{"formula": "SiOₓ (amorphous, x = 1.5, cell formula Si44O66)", "case": "one H2 molecule, at one cell's lowest site, centred 3.02 Å from the nearest atom of the undisturbed glass, closest contact H to O 2.67 Å", "xc": "rev-vdW-DF2 on r2SCAN+rVV10 geometries", "remark": "not checked against measurements; the glass is a bond-switching model", "insertion energy (from the gas phase, negative when bound) [eV]": -0.15}
{"formula": "Rh atom dissolved interstitially in amorphous WSi2", "case": "relaxed from the largest voids, mean over sites", "xc": "PBEsol on r2SCAN geometries", "remark": "not checked against measurements; a learned potential made the glass", "solution energy relative to bulk Rh [eV]": -2.01}